First-principles data

PBEsol run on Ba6La2Au3 in No. 166 finished: magnetization M = 0.00 μB per atom
PBE run on L12 TiRh3 finished: magnetization M = 0.00 μB per atom
r²SCAN run on HoCd in Pm-3m (remark: 4f moments left out) finished: magnetization M = 0.00 μB per atom
r²SCAN run on GdNiIrSi2 in No. 119 finished: magnetization M = 1.56 μB per atom
r²SCAN run on NpCl4 in I41/amd finished: magnetization M = 0.60 μB per atom
r²SCAN run on TiVNiBe in No. 216 finished: magnetization M = 0.75 μB per atom
r²SCAN run on monoclinic NiP2 in C2/c finished: magnetization M = 0.00 μB per atom
r²SCAN run on Ba3SnSiS7 in No. 173 finished: magnetization M = 0.00 μB per atom
r²SCAN+rVV10 run on RbMn2CuP2 in No. 129 finished: magnetization M = 0.00 μB per atom
HSE06 run on RuP3 in No. 15 finished: magnetization M = 0.00 μB per atom
r²SCAN run on YZnPO in No. 166 finished: magnetization M = 0.00 μB per atom
PBE run on MgHf2Ta4Rh4 in No. 166 finished: magnetization M = 0.00 μB per atom
r²SCAN run on Ca3Cd4Si2 in No. 44 finished: magnetization M = 0.00 μB per atom
r²SCAN run on IrSiP in No. 31 finished: magnetization M = 0.00 μB per atom
r²SCAN run on Gd2Ni2Pb in Cmmm finished: magnetization M = 0.00 μB per atom
r²SCAN+U run on Mn2Cr3O10 in No. 136 (remark: the magnetic order is undecided) finished: magnetization M = 0.00 μB per atom